Calculations on an isolated Ge⁰–Au⁰ atom pair (zero of energy at infinitely separated atoms, lowest electronic state obtained) with scalar-relativistic PBE0 (remark: not checked against measurements) yield an interatomic potential energy U(r) at r = 1.4 Å of 29.87 eV, an interatomic potential energy U(r) at r = 1.5 Å of 17.61 eV, an interatomic potential energy U(r) at r = 1.6 Å of 9.765 eV, an interatomic potential energy U(r) at r = 1.8 Å of 1.582 eV, an interatomic potential energy U(r) at r = 2 Å of -1.589 eV and an interatomic potential energy U(r) at r = 2.2 Å of -2.616 eV.
With DFT-PBEsol, we obtain for polar orthorhombic (Pca21) HfO2 with Ca on 3.12% of the cation sites and compensating vacancies on 1.56% of the O sites (no applied stress, one SQS realization with cell contents Hf31CaO63) (remark: not checked against measurements) a lattice parameter a of 5.232 Å, a b-axis lattice constant of 5.021 Å and a cell parameter c of 5.061 Å.
Calculations on the reaction Al(N(CH3)2)(Cp)* → Al(Cp)* + N(CH3)2* on Al-terminated RuAl(100) with rev-vdW-DF2 yield an Al-N separation at the saddle point for the dissociating bond of 4.40 Å, an absolute value of the transition-state imaginary frequency, frozen slab of 50 cm-1, a Bader charge on the adsorbate in the transition state (net) of -0.97 e and a ZPE correction to Ea,fwd of -0.08 eV.
Calculations on SiH2I2(ads) on β-Si3N4(0001), surface termination 6.0 NH2/nm² + 6.0 NH/nm² (intact molecule, surface coverage 0.67 nm^-2) with r2SCAN+rVV10 yield a substrate deformation energy E_def,sub of 0.50 eV, a distortion energy of the adsorbate, E_dist,ads of 1.11 eV, an adsorbate-surface interaction energy relative to the deformed fragments of -2.29 eV, a nonlocal dispersion contribution to the adsorption energy of -0.34 eV, a change in zero-point energy upon adsorption of 0.05 eV and a maximum harmonic frequency of the adsorbate of 2251 cm-1.
With r2SCAN-D4/SMD//B3LYP-D4, we obtain for the solution reaction H2O + Si(OH)3(CH(SiH3)2) → Si(OH)4 + SiH3(CH2SiH3) (solvent: water) (in pure water, 1 M undissociated molecules, continuum solvation only) (remark: checked against only a few measurements) a Gibbs free energy of reaction at 25 °C of -96.9 kJ mol⁻¹.
With a collision-limit estimate on CCSD(T)//PBE0-D3(BJ) with Lindemann falloff, we obtain for the gas-phase reaction Co(tmeda)Cl2 → Co(tmeda)Cl + Cl (tmeda: tetramethylethylenediamine) (remark: not checked against measurements; the program warned about an electronic state) a log10 of the upper-bound first-order rate constant (s⁻¹) at 300 °C under 100 Pa of N2 of -21.0.
With r2SCAN molecular dynamics, we obtain for the recoil ejection of Cl from the surface of (2×1)-reconstructed Si(100) surface with one H per dimer atom, of which 1.7 per nm² are then replaced with Cl (5.013 eV primary knock-on atom Cl in the topmost position, 1 Cl–Si bond to the slab, directed along the normal toward vacuum, 1.18 nm² cell, 0 K, one simulation) a Cl kinetic energy perpendicular to the surface at 10.18 fs of 4.09 eV, a Cl kinetic energy perpendicular to the surface at 22.52 fs of 2.77 eV, a Cl kinetic energy perpendicular to the surface at 35.72 fs of 1.81 eV, a Cl kinetic energy perpendicular to the surface at 55.52 fs of 1.01 eV and a Cl kinetic energy perpendicular to the surface at 77.52 fs of 0.68 eV.
Calculations on an isolated neutral Cd–Cd atom pair (putative electronic ground state) with scalar-relativistic r2SCAN yield a highest occupied orbital eigenvalue εH at 0.35 Å of -5.00 eV, a highest occupied orbital eigenvalue εH at 0.4 Å of -3.98 eV, a highest occupied orbital eigenvalue εH at 0.45 Å of -3.76 eV, a highest occupied orbital eigenvalue εH at 0.5 Å of -5.20 eV, a highest occupied orbital eigenvalue εH at 0.6 Å of -4.34 eV and a highest occupied orbital eigenvalue εH at 0.7 Å of -3.40 eV.
With HSE06 on r2SCAN geometries, we obtain for an In atom (with a share of the trapped electrons; neighbours O at 2.14, 2.20, 2.23 and 2.23 Å; nearest metal Zn at 2.58 Å; 1.97 Å from the defect) at an O vacancy holding one H (charge -1; as H on metal; the missing O was bonded to 1 In, 1 Ga and 1 Zn; nearest metals Zn at 1.6 Å, In at 2.0 Å, Ga at 2.5 Å, Zn at 3.1 Å and Zn at 3.5 Å) in amorphous InGaZnO4 (cooled at 270 K/ps) (remark: such values missed their lab check, which had only other elements; a learned potential made the glass; it may ionize in a larger cell; metals trap two of the electrons, and in HSE06 such forms are almost never as stable as charge +1; includes a lasting rearrangement of the glass) an indium-115 quadrupolar coupling C_Q of 387 MHz and an EFG asymmetry parameter η of 0.62.
Calculations on an In atom (bonded to 5 O and 1 H; to 5 O without the defect; 2.10 Å from the defect) at interstitial H (charge -1; as H on metal; nearest metals Zn at 1.6 Å, In at 2.1 Å, In at 3.1 Å, In at 3.6 Å and Zn at 3.6 Å) in amorphous In-Zn oxide (In:Zn = 2:1) with LAK on r2SCAN geometries (remark: such values missed their lab check, which had only other elements; a learned potential made the glass; usually not the lowest form at this charge) yield an indium-115 quadrupolar coupling C_Q of -201 MHz.
Calculations on the reaction Si-Si + NH3 → Si-NH2 + H-Si of one molecule with one Si-Si bond in hydrogenated amorphous silicon, with 10% H (modelled as H12Si108) (at one 2.48 Å bond picked for a low transition state, with the attacked Si bonded to 1 H and 3 Si, and the leaving Si to 4 Si at angles of 101°, 118° and 126° to the bond, in the product) with r2SCAN+rVV10 (remark: a learned potential made the glass) yield a Bader charge on the attacked Si atom of 1.66 e, a Bader charge on the leaving Si atom of 0.55 e, a Bader charge on the N atom of the molecule of -1.64 e and a Bader charge on the transferred H atom of -0.64 e.
With r2SCAN-D4//ωB97X-D3(BJ), we obtain for the gas-phase dissociative ionization e⁻ + As(NMe2) → As⁺ + NMe2 + 2 e⁻ (remark: not checked against measurements; a ground state's spin is unsure; an atom's spin-orbit lowering may be too small) a reaction threshold energy from thermochemistry at 0 K of 12.12 eV.